## InCdPSe (112̄0) (R3m), InCdPSe-terminated, with InCdPSe beneath
r2SCAN+rVV10 results
shift of the outer In atoms toward the vacuum, relative to the slab midplane: -0.54 Å
shift of the outer Se atoms toward the vacuum, relative to the slab midplane: 0.27 Å
shift of the outer Cd atoms toward the vacuum, relative to the slab midplane: -0.39 Å
shift of the outer P atoms toward the vacuum, relative to the slab midplane: 0.20 Å

## nickel gallium chromium selenide (NiGaCr₄Se₈) (F4̄3m), (111) surface plane, terminated by a half layer of Cr, with Ni beneath, from the bulk band edges
DFT-r2SCAN results
electron affinity χ: 4.91 eV